DFT results

| formula | space group | system | functional | remark | result |
|---|---|---|---|---|---|
| palladium interstitial in amorphous Ru70Ta30 | - | relaxed from the largest voids, site-averaged | PBEsol on r²SCAN geometries | not checked against measurements; a learned potential made the glass | solution energy (against bulk Pd) 0.10 eV |
| TiSi2 | Fddd | Ca-for-Si substitution | optB86b-vdW on r²SCAN geometries | not checked against measurements | solution energy (against bulk Ca and bulk Si) 2.75 eV |
| AuAl2 | Fm-3m | S trapped at a vacancy of Au, S next to 8 Al, including the vacancy's formation, S taken from S2 gas, removed Au referred to the pure element | DFT-r2SCAN | not checked against measurements | solution energy (without zero-point energy) 0.75 eV; solution energy (with zero-point energy) 0.75 eV |
| Si30B8O72 model of borosilicate glass with four B for every 15 Si | - | one triplet O2 molecule, lowest-energy site in one cell, centered 3.15 Å from the nearest atom of the pristine glass, shortest O–O contact 3.07 Å | r²SCAN+rVV10 | not checked against measurements; the glass is a bond-switching model; the search can miss sites where the gas takes an electron or reacts | solution energy (from the free gas, negative if bound) -0.33 eV; zero-point correction to the solution energy 0.02 eV |
| TiB2 | P6/mmm | N at an interstitial site, preferred site, N from NH3 with H2 evolution | r²SCAN+rVV10 on rescaled r²SCAN geometries | not checked against measurements | solution energy (without zero-point energy) 5.57 eV; solution energy (with zero-point energy from r2SCAN) 5.18 eV |
| VN | P-6m2 | Sn on N's site | RPBE on r²SCAN geometries | not checked against measurements | solution energy (against bulk Sn and N2) 11.59 eV |
| TiSi | Pnma | Zr-for-Ti substitution | DFT-r2SCAN | not checked against measurements | solution energy (against bulk Zr and bulk Ti) -0.03 eV |
| Ti5Si3 | P6_3/mcm | C at an interstitial site, most favorable C site, 6-fold coordinated by Ti, μ_C = μ(diamond) | r²SCAN+rVV10 on rescaled r²SCAN geometries | not checked against measurements | solution energy (without zero-point energy) -2.06 eV |
| NiSi2 | Fm-3m | interstitial V | DFT-r2SCAN | not checked against measurements | solution energy (against bulk V) -0.49 eV |
| AlTi2C | P6_3/mmc | Li-for-Ti substitution | optB86b-vdW on r²SCAN geometries | not checked against measurements; a structure wasn't relaxed in its final electronic state | solution energy (against bulk Li and bulk Ti) 2.94 eV |
| lanthanum interstitial in amorphous ZrSiO4 | - | charge state +3, EF at midgap, averaged over the lowest-energy site of each cell | HSE06 on r²SCAN geometries | not checked against measurements; a learned potential made the glass | solution energy (against a free La atom) -10.06 eV |
| WN | Pm-3m | Pt-for-W substitution | DFT-r2SCAN | not checked against measurements | solution energy (against bulk Pt and bulk W) 3.24 eV |